At the r²SCAN+rVV10 level, tetragonal Ag2MgSiTe4 [I-42m] shows an Ag RMS displacement per axis at 0 K of 0.055 Å, a Mg RMS displacement per axis at 0 K of 0.066 Å, a Si RMS displacement per axis at 0 K of 0.052 Å and a Te RMS displacement per axis at 0 K of 0.044 Å. At the r²SCAN+rVV10 level, rhombohedral GeSb2Te4 (GST124) [R3m] shows a Ge RMS displacement per axis at 0 K of 0.050 Å, a Sb RMS displacement per axis at 0 K of 0.045 Å and a Te RMS displacement per axis at 0 K of 0.042 Å. At the r²SCAN+rVV10 level, monoclinic Mn(SCN)2 (manganese(II) thiocyanate) [C2/m] shows a Mn RMS displacement per axis at 0 K of 0.057 Å, a C RMS displacement per axis at 0 K of 0.067 Å, a N RMS displacement per axis at 0 K of 0.075 Å and a S RMS displacement per axis at 0 K of 0.061 Å. According to r²SCAN+U, orthorhombic MgNiSiO4 [Pnma] has a Mg RMS displacement per axis at 0 K of 0.050 Å, a Ni RMS displacement per axis at 0 K of 0.039 Å, a Si RMS displacement per axis at 0 K of 0.040 Å and an O RMS displacement per axis at 0 K of 0.052 Å.